Computed values

We ran r2SCAN+U shifted to the HSE06 gap on MnVO3 (Cmcm) and found that its refractive index at 589 nm (along a) is 1.92, its refractive index at 589 nm (along b) is 2.15 and its refractive index at 589 nm (along c) is 1.99.
When RhSn2 (Cmce) is calculated with r2SCAN, the field gradient Vzz (Rh) is -0.82 ×10²¹ V/m² and the field gradient's asymmetry (Rh) is 0.20.
We ran r2SCAN on InPd4Sr2Si3 (P-4m2, #115) and found that its shear modulus is 33.1 GPa, its Young's modulus is 89.3 GPa, its Poisson ratio is 0.35, its density is 6.79 g/cm³, its hydrostatic bulk modulus is 98.6 GPa and its universal anisotropy index is 0.56.
We ran HSE06 on BiCa2BaNa3Sb2 (Amm2, #38) and found that its computed band gap is 1.25 eV.
We ran r2SCAN+U on LiTlCe2Br8 (P2/m) and found that its formation energy is -1.89 eV per atom.
When V5W3O20 (P-1) is calculated with r2SCAN+U, the elastic constant (C24) is 0.4 GPa, the elastic constant (C25) is -1.1 GPa, the elastic constant (C26) is 0.3 GPa, the elastic constant (C34) is 3.6 GPa, the elastic constant (C35) is -0.4 GPa and the elastic constant (C36) is 0.6 GPa.
When Sc2ZnAl3 (Fmmm) is calculated with r2SCAN, the field gradient Vzz (Zn) is 3.66 ×10²¹ V/m², the field gradient's asymmetry (Zn) is 0.02, the quadrupole coupling size (Zn) is 10.8 MHz and the highest NQR line (Zn) is 3.24 MHz.
We ran r2SCAN+rVV10 on Bi4InSr2 (P-4m2, #115) and found that its absorption of a small sphere in water (400 to 700 nm) is 17 μm²/μm³ and its absorption of a small sphere in water (700 to 1350 nm) is 8.7 μm²/μm³.